First-principles data

At the r2SCAN with HSE06 band edges level, a C vacancy defect (Vac_C) in DyAl₃C₃ (space group P6₃/mmc, hexagonal) (Wyckoff position 4f (1/3, 2/3, 0.09)) (remark: further charges may be stable; By its imaginary polar vibration the perfect crystal would distort at 0 K, and these numbers are for the undistorted form; 4f levels left out) shows a charge-state transition level (1+/2+) referenced to the VBM of 0.48 eV, a charge-state transition level (1+/2+) under the CBM of 0.01 eV, a charge-state transition level (0/1+) referenced to the VBM of 0.48 eV and a charge-state transition level (0/1+) under the CBM of 0.00 eV.
At the DFT-r2SCAN level, the (101) face of CrFe₆Ge (space group P4/mmm, tetragonal) (a half layer of CrGe termination above 2 Fe) shows a local magnetic moment of the topmost Cr atoms of 3.64 μB and a local magnetic moment of the topmost Fe atoms of 3.02 μB.
At the r2SCAN+U level, a neutral Bi vacancy defect (Vac_Bi) in BiNi₂BP₂O₁₀ (space group P2₁/m, monoclinic) (Bi-rich) shows a change in total magnetization of 0.8 μB.
At the r2SCAN+rVV10 with HSE06 band edges level, Te on As's site in BaAs2 (space group Pc) (site 2a at 0.9 0.35 0.71) shows a charge-state transition level (0/1+) referenced to the VBM of 0.58 eV, a charge-state transition level (0/1+) under the CBM of 0.25 eV, a charge-state transition level (1-/0) referenced to the VBM of 0.62 eV and a charge-state transition level (1-/0) under the CBM of 0.21 eV.
At the r2SCAN+rVV10 with HSE06 band edges level, Al vacancy in Ba2AlSbSe5 (space group Cmc21) (in the growth that favours it most) (remark: further charges may be stable) shows a formation energy with the Fermi level at midgap of 0.31 eV.
According to HSE06 on a learned potential's paths, Ba migration by the interstitial mechanism in Ba2Sr2Bi2O (space group I4/mmm) (charge: 2, path: the easiest) has a migration barrier of 0.97 eV.
At the DFT-r2SCAN level, a neutral Te vacancy defect (Vac_Te) in Hf₅Te₄ (space group I4/m, tetragonal) (Te-rich) shows an unrelaxed E_form of 3.85 eV.
At the DFT-r2SCAN level, diffusion of interstitial Ge in bixbyite scandium oxide (space group Ia-3, cubic) (q = 0) shows an E_mig for 3D diffusion of 1.35 eV.
At the DFT-HSE06 level, a Nb-for-W substitution (Nb_W) in Lu₂WO₆ (space group P2₁2₁2₁, orthorhombic) shows a charge-state transition level (1-/0) referenced to the VBM of 1.17 eV and a charge-state transition level (1-/0) under the CBM of 3.80 eV.
According to DFT-r2SCAN, the (110) face of Lu₃SnC (space group Pm-3m, cubic) (a half layer of Lu termination above LuSnC) has a mean in-plane tensile surface stress of 1.5 N/m.
At the r2SCAN+rVV10 level, KPaI₆ (space group C2/m, monoclinic) shows a shortest Pa–I bond length of 2.92 Å and a shortest K–I bond length of 3.44 Å.
According to PBE0, the Hf-Al pair (Hf_Si–Al_Si) in α-quartz silica has an E_bind for Al_Si⁰ + Hf_Si⁰ ⇌ (Al_Si–Hf_Si)⁰ (isolated defects minus complex) of 0.13 eV and an E_bind for Al_Si¹⁻ + Hf_Si⁰ ⇌ (Al_Si–Hf_Si)¹⁻ (isolated defects minus complex) of -0.17 eV.
At the r2SCAN with HSE06 band edges level, interstitial H in wurtzite GaP (space group P63mc) shows a charge-state transition level (1-/1+) referenced to the VBM of 1.09 eV and a charge-state transition level (1-/1+) under the CBM of 1.07 eV.
According to r2SCAN with HSE06 band edges, O vacancy in GaAl3O6 (space group R-3) (site 18f at 0.0 0.31 0.13) (remark: further charges may be stable) has a charge-state transition level (1+/2+) referenced to the VBM of 3.60 eV, a charge-state transition level (1+/2+) under the CBM of 3.28 eV, a charge-state transition level (0/1+) referenced to the VBM of 4.05 eV and a charge-state transition level (0/1+) under the CBM of 2.83 eV.
At the DFT-HSE06 level, an O-for-P substitution (O_P) in BaGe₂P₂ (space group P4₂mc, tetragonal) shows a charge-state transition level (1-/1+) referenced to the VBM of 0.98 eV and a charge-state transition level (1-/1+) under the CBM of 0.27 eV.
According to DFT-HSE06, the (101) surface of Zr2Pt2GaBi (space group I-42d) (ending in Pt over ZrBi, from the bulk band edges) has an electron affinity of 3.22 eV.
According to DFT-HSE06, a C-for-N substitution (C_N) in L-Mg₂NF (remark: further charges may be stable) has a charge-state transition level (0/1+) referenced to the VBM of 0.78 eV, a charge-state transition level (0/1+) under the CBM of 2.82 eV, a charge-state transition level (1-/0) referenced to the VBM of 1.67 eV and a charge-state transition level (1-/0) under the CBM of 1.93 eV.
According to DFT-r2SCAN, the (102) face of CaMg₄Si₃ (space group P4/mmm, tetragonal) (Mg termination above Si) has an electron work function of 3.75 eV.
At the r2SCAN+U+rVV10 level, MnW₂Cl₁₀ (space group C2/c, monoclinic) shows a heat of formation of -1.14 eV/atom.
At the DFT-r2SCAN level, the (111) surface of TiCoPtZn (space group F-43m) (ending in Co over Ti) shows an electron work function of 4.06 eV.
According to DFT-HSE06, the Ga-C pair (Ga_In–C_O) in bixbyite indium oxide (space group Ia-3, cubic) (remark: C_O–Ga_In(+6) may not be converged; C_O(+6) may not be converged) has an E_bind for Fermi level at the host's own trapped hole's level (isolated defects minus complex) of 1.43 eV and an E_bind for Fermi energy at mid-gap (isolated defects minus complex) of 1.56 eV.
At the DFT-HSE06 level, the (103) face of Ag₂MgSnSe₄ (space group I-42m, tetragonal) (Se termination above Sn, from the bulk band edges) shows an ionisation energy of 5.95 eV.
According to r2SCAN+rVV10 with HSE06 band edges, a Mg-for-Cu substitution (Mg_Cu) in chalcopyrite copper aluminum ditelluride (at the chemical potential limit most favorable to the defect) has a formation energy with the Fermi level at midgap of 1.02 eV.
According to r2SCAN with HSE06 band edges, a Cu vacancy defect (Vac_Cu) in Cu₆Zn₃Sn₃Se₄S₈ (space group Cm, monoclinic) (Wyckoff position 4b at (0.16, 0.25, 0.33), most favourable chemical potential limit for the defect) has a formation energy with the Fermi level at midgap of 0.42 eV.